Simulation summary

Nb,N-codoped t-HfO2 (P42/nmc) with 6.25% Nb on the cation sublattice and 3.12% N on the anion sublattice (stress-free, one quasi-random Hf30Nb2O62N2 cell) was studied in r²SCAN+rVV10, where its average Bader charge of Nb equals 2.73 e, its average Bader charge of Hf equals 2.73 e, its average Bader charge of O equals -1.36 e and its average Bader charge of N equals -1.57 e.
Within r²SCAN+rVV10, antipolar orthorhombic Pbca Hf0.5Zr0.5O2 with cation fractions of 6.25% calcium and 12.5% niobium (stress-free, one quasi-random Hf13Zr13Nb4Ca2O64 cell) is found to have an average Bader charge of Nb of 2.87 e, an average Bader charge of Hf of 2.73 e, an average Bader charge of Zr of 2.69 e, an average Bader charge of Ca of 1.58 e and an average Bader charge of O of -1.33 e.
antipolar orthorhombic (Pbca) Hf0.5Zr0.5O2 where Nb fills 12.5% and charge-compensating vacancies fill 3.12% of the cation sites (stress-free, one quasi-random Zr14Hf13Nb4O64 cell) was studied in r²SCAN+rVV10, where its average Bader charge of Nb equals 2.86 e, its average Bader charge of Hf equals 2.73 e, its average Bader charge of Zr equals 2.69 e and its average Bader charge of O equals -1.32 e.